Calculated properties

DFT (r2SCAN) run on Na2ReBr6, sheet (remark: doubtful: it includes the strain energy of another functional's geometry) finished: formation energy from the elements = -1.17 eV atom⁻¹
PET-OMat-S (machine-learned potential) run on zinc-blende AlAs [F-43m] finished: formation energy from the elements = -0.48 eV atom⁻¹ [observed: formation enthalpy -116.3 kJ/mol (298.15 K)]
DFT-LDA run on ZnAuGe2 [Pmn21] (remark: doubtful: it includes the strain energy of another functional's geometry) finished: formation energy from the elements = 0.12 eV atom⁻¹
DFT-LDA run on BiPSb₂Sr₂ [Imma, orthorhombic] (remark: doubtful: it includes the strain energy of another functional's geometry) finished: formation energy from the elements = -0.54 eV atom⁻¹